Calculated properties

Al$_4$ScY$_3$ (Im-3m, #229)
functional: TPSS
DOS near E$_F$ (about ±0.2 eV): 0.389 states/eV per atom